Within r²SCAN, Mn3O5(OH) (space group Pnma, No. 62) is found to have a calculated Eg^dir of 0.66 eV. Within r²SCAN, the (10-10) surface of HoPt4B (space group P6/mmm) is found to have a surface energy per unit area of 1.56 J/m². TbCuOS (space group P4/nmm, No. 129) was studied in HSE (remark: 4f levels left out), where its calculated energy gap equals 2.73 eV. Ca2CdP2 (space group Cmc21, No. 36) was studied in PBEsol, with the gap widened to HSE06's, where its ion-clamped dielectric constant (Eg increased to the HSE06 value) equals 8.2 and its static dielectric constant ε0 with a scissor correction to the HSE06 gap equals 17.4. CaCdO2 (space group R-3m, No. 166) was studied in r²SCAN, where its crystallographic density Dx equals 5.74 g/cm^3 and its signed distance to the hull of all other phases (positive above) equals 1 meV per atom. Within Meep, on r2SCAN, Sc2Pt (space group Pnma, No. 62) is found to have a WGP extinction ratio at 248 nm of 32.6 dB and a wire grid polarizer transmission (248 nm) of 45 %. Within r²SCAN, ordered Cs0.5Na0.5Cd (space group R3m, No. 160) is found to have an electrical resistivity of a square nanowire 8 nm wide at 300 K (r2SCAN, with any SOC correction) of 40.2 μΩ·cm, an electron momentum relaxation time at 300 K (Drude model) of 7.99 fs, a ρph(77 K) from Ziman's formula (r2SCAN, with any SOC correction) of 9.44 μΩ·cm, an unscreened plasma frequency ωp from the r²SCAN functional of 3.95 eV, a r2SCAN phonon-limited temperature coefficient of resistivity α at 300 K with any correction for spin-orbit coupling of 0.337 % per K and a resistivity along the most resistive direction divided by that along the least resistive (r²SCAN, any spin-orbit correction included) of 13.06. Sc2C(01-12) surface (space group P-3m1, No. 164) was studied in r²SCAN, where its surface energy per unit area equals 1.26 J/m². Ta2Mo2O11 (space group R-3m) was studied in r2SCAN+rVV10 with the gap of HSE06, with independent particles, where its film extinction coefficient at 633 nm equals 0.00 and its real part of the film's complex refractive index at 633 nm equals 2.13. Within r2SCAN+U, CuZn2TeO6 (space group Ibca) is found to have a V/N of 11.1 Å3/atom. Within r²SCAN, Os2NbGa(3 3 1) surface (space group Fm-3m, No. 225) is found to have a vacuum work function of 4.50 eV. Rb2W2O7 (space group P21/c) was studied in r2SCANh, where its calculated Eg^dir equals 4.36 eV, its calculated fundamental gap including spin–orbit effects equals 3.77 eV, its crystallographic density Dx equals 6.38 g/cm^3 and its signed distance to the hull of all other phases (positive above) equals -20 meV per atom. Within r2SCAN+rVV10, Sn2OF5(2 0 -1) surface (space group C2/m, No. 12) is found to have a surface energy per unit area of 0.58 J/m². Mn2VO5 (space group C2/c, No. 15) was studied in HSE, where its calculated Eg^dir equals 1.71 eV. Within G0W0@r2SCAN, NaSn2As2 (space group R-3m, No. 166) is found to have a G0W0 band narrowing at the Fermi level (r2SCAN starting point) of -3 %, an occupied band width W_occ (G0W0 starting from r²SCAN) of 7.73 eV and a G_0W_0(r²SCAN) QP spectral weight Z at the Fermi energy of 0.701. Mn5Co3 (space group Cmmm, No. 65) was studied in r2SCAN+rVV10, where its incompressibility equals 152 GPa. Within r²SCAN, Mg2ZnTe3 (space group Cc, No. 9) is found to have a mean sound velocity (Debye average) of 2.17 km s⁻¹, a max. P-wave velocity VP over all directions of 4.07 km s⁻¹, a minimum sound velocity over all directions of 1.53 km s⁻¹, a characteristic acoustic impedance of the polycrystalline material of 16.4 MRayl and an amorphous limit of the lattice thermal conductivity at 300 K from the Cahill model of 0.41 W/(m K). The (114) surface of Mo4FeB3 (space group I4/mcm) was studied in r²SCAN, where its surface energy per unit area equals 3.35 J/m². Within HSE, Sr12Al14O33 (space group I-4, No. 82) is found to have a net spin moment of 0.00 μB/atom. Ga4AlSb5 (space group Imm2) was studied in Boltzmann equation in r2SCAN+rVV10, where its fraction of the phonon thermal conductivity carried by interband tunneling at 300 K (r2SCAN BTE) equals 0.62 %, its lattice thermal conductivity anisotropy ratio κ_max/κ_min at 300 K (BTE, r2SCAN) equals 1.24, its minimum over directions of the lattice thermal conductivity κl at 300 K from r2SCAN Boltzmann transport equals 28.55 W/(m K), its average frequency-normalised phonon linewidth at 300 K (Boltzmann transport, r2SCAN) equals 0.48 % and its average lattice thermal conductivity at 300 K (r2SCAN+rVV10) equals 32.1 W/(m K). Within r²SCAN, tetragonal Cu3AsS4(1 1 2) surface is found to have a surface energy per unit area of 0.36 J/m². Bi2CuFeO6 (space group R3, No. 146) was studied in Boltzmann equation in r2SCAN+U (remark: without scattering by spins), where its lattice thermal conductivity anisotropy κ_max/κ_min at 300 K (r2SCAN+U, BTE) equals 1.23, its lattice thermal conductivity along the least conductive direction at 300 K (BTE, r2SCAN+U) equals 3.21 W/(m K) and its κl,avg at T = 300 K from r²SCAN+U equals 3.70 W/(m K). Within phonons alone in r2SCAN, at 300 K, Y3Mg2Ru (space group Cmmm, No. 65) is found to have an electron mean free path λ at 300 K (r2SCAN, with any SOC correction) of 8.6 nm and a phonon-limited electrical resistivity at 300 K (r2SCAN, including any spin-orbit correction) of 35.75 μΩ·cm. BiZnO3 (space group R3, No. 146) was studied in AMSET without the carriers' screening of phonons (r2SCAN's bands fitted to HSE06's, with spin-orbit coupling), where its Fröhlich scattering fraction for electrons in the impurity-free crystal at 900 K equals 97 %, its AMSET peak σS² along the most favourable axis divided by σS² along the least favourable axis at equal n-type doping and 900 K equals 1.8, its n-type PF_max at 900 K (AMSET, best axis) equals 5.0 μW/(cm K²), its AMSET n-type conductivity at 900 K for n = 10¹⁹ cm⁻³ equals 5 S/cm and its AMSET-calculated mobility at 900 K for an electron concentration of 10¹⁹ cm⁻³ equals 3 cm2/V·s.